First-principles data

| Compound | Space group | Method | Orbital moments (spins along c, Mn) [μB] | Orbital moments (spins along [1 −1 0], Mn) [μB] |
|---|---|---|---|---|
| CsAgMnSe2 | I-4m2 | r²SCAN+SOC | 0.014 | 0.014 |